Calculations on S on C's site next to interstitial F in 4H-SiC (space group P63mc) (4H polytype, charge 0, spin 1/2, on the hexagonal site of C, about Cs symmetry, nucleus: S with 4 Si at 2.16 to 2.25 Å and 1 F at 2.26 Å, part of the defect, 2.16 Å from the atom with the most spin) with r²SCAN on HSE06 geometries (remark: probably depends on the cell's size; the isotropic part lacks core polarization) yield a ³³S Fermi contact hyperfine coupling of 49.5 MHz and a uniaxial hyperfine constant (A∥ − a)/2 of sulfur-33 of 2.02 MHz.